Calculated properties

formula  system  functional  remark  lost infrared intensity, normalised to one cell and quoted for a single line of matching height [km/mol]
amorphous InGaZnO₄ with 6.9 OH/nm²  loss peak (mostly the O-H stretch of hydrogen-bonded OH bonded to Al and In) in the infrared difference spectrum (after less before, reacting groups only, field normal to the surface, 20 cm-1 line width) of the step O-AlCl2* + H2O → O-AlCl(OH)* + HCl (earlier: AlCl3 monomer binds at O-H and loses Cl as HCl), 1.2 nm² cell  r²SCAN+rVV10  not checked against measurements; one small patch, and a learned potential made the glass; noisy force constants; the product may have lower forms  210